compound; case; functional; remark; aluminum 2p3/2 core-electron binding energy shift (ΔCEBE) from the same level in the substrate [eV]
amorphous Al2O3 with 7.2 OH per nm²; "surface Al atom (bonded to 5 O; 1.9 Å below the adsorbate-free surface's top heavy atom) beside intact adsorbed CF2, coverage 0.90 per nm²"; PBEsol ΔSCF on r²SCAN+rVV10 geometries; "its lab check passed, but had no case like this; one small patch, and a learned potential made the glass; the surface is metastable, as it has a lower form; at best metastable, as a reacted form is lower; a bond of the surface opens"; 0.51
clean (110) surface of NiAl; "surface Al atom (bonded to 6 Ni and 4 Al, and to N of the adsorbate; level with the adsorbate-free surface's top heavy atom; one of 2 alike) beside adsorbed atomic N, coverage 1.08 per nm²"; PBEsol ΔSCF on r²SCAN+rVV10 geometries; "its lab check passed, but had no case like this; a bond of the surface opens"; 0.48
bare RuAl(110); "surface Al atom (bonded to 6 Ru and 4 Al, and to Hf of the adsorbate; 0.1 Å above the adsorbate-free surface's top heavy atom) beside intact adsorbed HfCp(NMe2)3, coverage 1.00 per nm²"; RPBE ΔSCF on r²SCAN+rVV10 geometries; "its lab check passed, but had no case like this; partly dissociated, with a bond stretched by over 18%; at best metastable, as a reacted form is lower"; 0.45
AlN(0001) with 3/4 ML of F (1 ML = one per top-layer Al atom); "surface Al atom (bonded to F and 3 N; 1.8 Å below the surface's top heavy atom; one of 6 alike)"; HSE06 ΔSCF on r²SCAN+rVV10 geometries; "its lab check passed, but had no case like this; the slab has an unscreened polarization field; the slab's own field lowers the top's lines by roughly 0.55 eV against the substrate's"; 0.67